First-principles data

1. Nb2V3Al [No. 166], neutral point defect Al_Nb, relative to the pure elements, supercell of 24 atoms: MACE-MPA-0 (machine-learned potential) ΔE_f 0.36 eV